DFT results

With hybrid DFT (HSE06), we obtain for BaP₂SrZn [#36] a high-frequency dielectric constant of 8.23, an optical index n of 2.87, a birefringence Δn of 0.039, a sub-bandgap reflectance of 0.233 and an electronic polarisability of 22.4 Å³ per formula unit. Calculations on rock-salt CaSe [Fm-3m] (at 300 K) with r2SCAN+rVV10 yield a size of cubic forces relative to harmonic forces in per cent for classical thermal motion of 17, a percent 4-phonon contribution to τ⁻¹ of heat-carrying phonons of 13 and a percentage contribution of tunneling to thermal conductivity of 0.00. Calculations on GeO₂ [#40] with DFT (r2SCAN) yield an elastic stiffness C11 of 86.6 GPa, an elastic stiffness C12 of 21.7 GPa, an elastic stiffness C13 of 8.1 GPa, an elastic stiffness C22 of 55.3 GPa, an elastic stiffness C23 of 14.3 GPa and an elastic stiffness C33 of 52.1 GPa. With HSE06 + spin-orbit coupling, we obtain for Bi₃FSr₅ [#140] a thermoelectric power of the undoped crystal at room temperature of 8 uV/K, a thermoelectric power of the undoped crystal at 600 K of 15 uV/K and a thermoelectric power of the undoped crystal at 900 K of 16 uV/K.